When random substitution of tungsten by niobium in cubic W (Im-3m) (25.0 defects per 100 lattice sites) is calculated with r2SCAN on PBEsol geometries, the density of states at the Fermi level is 0.39 states/(eV atom). We ran RPBE ΔSCF on r2SCAN+rVV10 geometries on a surface Ir atom (bonded to 9 Ir, and to Sn of the adsorbate; level with the adsorbate-free surface's top heavy atom) beside intact adsorbed SnCl4 on pristine Ir(111) (areal coverage of 0.98 per square nanometer) (remark: its lab check passed, but had no case like this; partly dissociated, with a bond stretched by over 18%; at best metastable, as a reacted form is lower) and found that its Ir 4f7/2 BE (vs. EF, one-point calibration to experiment) is 60.26 eV and its EB(Ir 4f7/2) − EB(substrate Ir 4f7/2) is -0.55 eV. We ran r2SCAN-D4/SMD//B3LYP-D4 on the aqueous cleavage of the Si-N bond of Si(OH)2F-NHSiH3 (a cluster model of silicon nitride) by HF with H3PO4 (3 further explicit waters, etchant at 1 mol/L, its parts already together, associative path) (remark: this method missed its lab check) and found that its Gibbs free energy of the reactant complex relative to the separated reactants at 25 °C is 5.1 kJ/mol, its ΔG‡(TS1) vs. separated reactants (Si–O formation, 25 °C) is 40.5 kJ/mol, its relative Gibbs energy of intermediate 1 (adduct, 25 °C, separated reactants = 0) is 1.0 kJ/mol, its free energy of the second transition state (Si–F bond formation and hydrogen transfer) with respect to the isolated reactants at 25 °C is 39.6 kJ/mol, its G(INT2, adduct) − G(separated reactants) at 25 °C is -18.0 kJ/mol and its ΔG(separated reactants → Si-O cleavage TS3) at 25 °C is 3.3 kJ/mol. We ran harmonic transition-state theory on RPBE//rev-vdW-DF2 on the reaction HCOOH* → HCO* + OH* on Ru(10-15) precovered with 1.2 dmbd per nm² (1.69 nm² cell, dmbd: 2,3-dimethylbutadiene) (remark: an adsorbed state may be short-lived) and found that its log10 k_fwd (s⁻¹) at 200 °C is 9.5, its log10 k_fwd (s⁻¹) at 300 °C is 10.2 and its log10 k_fwd (s⁻¹) at 400 °C is 10.6.